First-principles data

NbIrCo (space group P6_3/mmc) was studied in PBEsol, where its energy of formation equals -0.4 eV/atom.

Within rVV10, TiMoCAs (space group P-6m2) (keeping the TiNbCAs lattice) is found to have a density of states within about 0.2 eV of the Fermi level of 0.501 states/eV per atom.

Within TM, MgZrRuAg (space group P4mm) is found to have a density of states within about 0.2 eV of the Fermi level of 0.546 states/eV per atom and a mean Fermi velocity of 4.112 10⁵ m/s.

Au2TeS (space group Cmc21) was studied in HSE06 (remark: doubtful: it relaxed to a cell whose proportions differ from the given one's by over 8%), where its volume equals 26 Å³/atom.

Co2RuSn (space group Fm-3m) was studied in HSE06, where its volume equals 14 Å³/atom.

Within PBEsol, Y6Cr2InN3 (space group C2/m) (remark: not the ground state) is found to have a mean distance from In to its 12 nearest neighbours of 3.319 Å and a mean distance from Cr to its 12 nearest neighbours of 3.317 Å.

Within r2SCAN+D3(BJ)-ATM, Ba4AsBiO (space group I4mm) is found to have a volume of 35 Å³/atom.

ZrTiFeAl3 (space group R3m) was studied in PBEsol+DMFT, where its largest lasting moment of a d shell in the paramagnet equals 0.941 μB, its largest instantaneous moment of a d shell equals 1.950 μB and its mass enhancement of the quasiparticles equals 1.509.